Compound; Space group; Case; Method; Remark; Result
Al₃Nb; I4/mmm, tetragonal; titanium substituting for niobium, TiAl3 prototype, Pearson symbol tI8; DFT (r2SCAN); not checked against measurements; "formation energy relative to that of Ti's most stable site (extreme Al-rich limit, where a native defect costs no energy) 0.00 eV; formation energy relative to that of Ti's most stable site (extreme Nb-rich limit, where a native defect costs no energy) 1.05 eV; formation energy relative to that of Ti's most stable site (chemical potentials midway between their two extremes) 0.00 eV"
zinc blende SiGe; -; silicon vacancy defect, chemically ordered alloy, total spin moment of 1 μ_B in the +1 charge state and 0 μ_B in the 0 charge state; DD-r²SCAN + one-dimensional multiphonon theory with HSE06 coupling; "the spin is unsure; a lower electronic state was found; from an extrapolated curve; near or past the s-wave limit, so it only shows fast capture; such values missed their lab check badly, and real capture can be far faster"; direct multiphonon capture cross-section at 300 K (hole capture at charge 0) 9e-14 cm²